- trigonal ordered GaP0.75As0.25 (space group #156): PBEsol+D3(BJ) theoretical E_gap 1.00 eV; vs experimental value: GaP0.75As0.25 (alloy, F-43m): band gap 2.12 eV (300 K, indirect, single-crystal epitaxial film, optical measurement)
- tetragonal Mo2CaBaO8 (space group #82): HSE06 hybrid DFT theoretical E_gap 5.32 eV
- orthorhombic GaZnAu2La (space group #22): mBEEF density of states N(E) averaged over approximately E_F ± 0.4 eV 0.569 states/eV per atom
- trigonal Al4In2P5Sb (space group #156): GGA-PBEsol (remark: doubtful: the gap is so narrow that the bands may be inverted) effective mass of electrons 0.36 m_e
- Zr3Mn3Co3Si2Ge (space group Imm2): GGA-PBEsol heat of formation -0.44 eV per atom
- SnSi3 (space group P-3m1), +3% uniaxial strain along [0001]: GGA-PBEsol frequency of the lowest Γ-point optical mode (negative values denote imaginary frequencies) 47.82 cm^-1, direction-averaged lattice contribution to the thermal conductivity at 300 K 39.26 W/m·K, κ_L (⊥ c, 300 K) 45.91 W/m·K, c-axis lattice thermal conductivity at 300 K 25.94 W/m·K, isotopically pure lattice thermal conductivity κ_pure at 300 K, averaged over x, y and z 43.98 W/m·K
- triclinic AuAgRbKCs2P2 (space group #1): AM05 theoretical E_gap 0.95 eV
- tetragonal SnPd5Y (space group #123): r2SCAN meta-GGA phonon-limited basal-plane resistivity at 300 K 7.026 uOhm cm, c-axis ρ_e-ph at 300 K 8.050 uOhm cm, electron-phonon mass enhancement parameter λ 0.099, electron MFP at 300 K 36.02 nm
- In6PAs4Sb (space group P3m1): TPSSh theoretical E_gap 0.31 eV
- cubic CuNi4W (space group #216): r2SCAN meta-GGA density of states N(E) averaged over approximately E_F ± 0.2 eV 0.910 states/eV per atom, direction-averaged Drude plasma frequency 3.208 eV, orientation-averaged ρλ product 10.90 10⁻¹⁶ Ω m²
- trigonal TiSn2S2Se4 (space group #164), ε_biax = +3% in the (0001) plane: r2SCAN+D3(BJ) frequency of the lowest Γ-point optical mode (negative values denote imaginary frequencies) -117.7 cm^-1
- TaNb2VN4 (space group Pmm2): PET-OMAD-S (machine-learned potential) frequency of the lowest Γ-point optical mode (negative values denote imaginary frequencies) 184.1 cm^-1
- tetragonal V2TaTiGe2 (space group #99): DFT-LDA density of states N(E) averaged over approximately E_F ± 0.2 eV 0.479 states/eV per atom
- rhombohedral AlIn4PAs4 (space group #160), -3% uniaxial strain parallel to [11-20]: HSE06 hybrid DFT (remark: without LO-TO splitting) maximum zone-center phonon frequency (no LO-TO splitting) 368 cm^-1
- hexagonal CdLiAs (space group #186): PET-MAD-S 1.6 (machine-learned potential) bulk modulus B 47 GPa
- rhombohedral NaGeAs (space group #160), at the lattice parameters of NaGeP: HSEsol theoretical E_gap 1.02 eV
- triclinic GaHgBr4 (space group #2), at a pressure of 4.5 GPa: DFT-LDA theoretical E_gap 2.25 eV
- TaZrV2N4 (space group Pmm2): PBEsol+DMFT theoretical E_gap 0.00 eV
- monoclinic GaAuPtMg2 (space group #15): HSEsol density of states N(E) averaged over approximately E_F ± 0.4 eV 0.251 states/eV per atom, maximum zone-centre vibrational frequency of the computational cell 289.8 cm^-1
- monoclinic AgSrO2 (space group #12): r2SCAN meta-GGA frequency of the lowest Γ-point optical mode (negative values denote imaginary frequencies) 61.44 cm^-1
- hexagonal NbGe (space group #194), at the lattice parameters of HfGe: r2SCAN meta-GGA theoretical E_gap 0.00 eV
- CsNaAu2F8 (space group Imm2): r2SCAN meta-GGA (remark: doubtful: it relaxed to a cell whose proportions differ from the given one's by over 8%) hole effective mass (harmonic mean over directions) 2.361 m_e
- AgCuCdSiSe4 (space group I-4), on the lattice of AgCuZnSiSe4: r2SCAN meta-GGA (remark: without LO-TO splitting) maximum zone-center phonon frequency (no LO-TO splitting) 436 cm^-1
- tetragonal InK3I4 (space group #139): SevenNet-0 (machine-learned potential) volume 46.6 Å^3/atom